Formula  Symmetry  Method  a [Å]  experimental value
Heusler GaVMn2  -  rVV10  5.834  a = 5.905 Å (L21, 298 K)
A15 IrV3  Pm-3n  r2SCAN0  4.718  a = 4.785 Å (Cr3Si type)